bixbyite In2O3 in Ia-3, indium-site iridium, charge +3, spin 3/2, on the In site with 6 O at a mean 2.18 Å, about S6 symmetry, nucleus: In with 6 O at 2.11 to 2.27 Å, 3.88 Å from the atom with the most spin, mean of 6 alike / hybrid DFT (HSE06) (remark: the isotropic part lacks core polarization) / A_iso(¹¹⁵In) -7.29 MHz / ¹¹⁵In anisotropic HF coupling A_aniso (A∥ = A_iso + 2A_aniso) 0.56 MHz